Calculated properties

When the (110) surface of PtNiCuAl3 (P4mm) (4.2 Å film) is calculated with DFT (r2SCAN), the calculated band gap is 0.00 eV. When the hexagonal SnSe$_2$ (10$\bar{1}$1) surface (P6$_2$22, No. 180) (10.1 Å thick) is calculated with hybrid DFT (HSE06) (remark: doubtful: the cells may differ in a second way, such as a distortion that only some of them made, so their differences needn't come from the stated change), the calculated band gap is 1.20 eV. Measurements on bulk SnSe2 (phase not stated) find a band gap of 1.0 eV (single crystal, indirect). We ran HSE03 on the (010) surface of SnS (Pnma) (6.0 Å film) and found that its calculated band gap is 0.94 eV. In experiments on bulk SnS (herzenbergite, Pnma), the band gap is 1.1 eV (indirect). We ran HSE06@PBE on trigonal Ba$_3$Si$_6$N$_2$O$_{12}$ (P$\bar{3}$, No. 147) and found that its calculated band gap is 6.35 eV. When it is measured, the optical gap is 5.25 eV (powder, Tauc plot with exponent 1/2, diffuse reflectance). When a free-standing 2D crystal of YCI is calculated with DFT-PBEsol, the calculated band gap is 0.00 eV. When triclinic GaAl$_5$N$_3$P$_3$ (P1, No. 1) is calculated with PBE0, the calculated band gap is 1.87 eV. We ran TPSS on the tetragonal Al$_2$GaAs$_3$ (100) surface (I$\bar{4}$m2, No. 119) (4.0 Å thick) and found that its calculated band gap is 1.88 eV. We ran DFT (LDA) on a slab cut parallel to the (100) plane of Mn$_2$Fe$_3$ (roughly 10 Å in thickness, a {211} face of the cubic parent, outermost manganese substituted with cobalt) and found that its calculated band gap is 0.00 eV.